* Si-site vacancy close to the SiO<sub>2</sub>/Si<sub>0.5</sub>Ge<sub>0.5</sub>(001) interface with relaxed Si<sub>0.5</sub>Ge<sub>0.5</sub>, 4.9 Å from interface 2 on the Si<sub>0.5</sub>Ge<sub>0.5</sub> side, at a site with 2 Ge and 2 Si nearest neighbours: HISS (remark: one site in one model; one charge is only metastable; the defect moves or rebonds away from this site; a nearby site is lower; a lower state of another sort isn't counted; its rebonding leaves an atom further out short of a bond; the same calculation in HSE06 missed its lab check) transition level above valence band of Si0.5Ge0.5 (-1/-2) -0.04 eV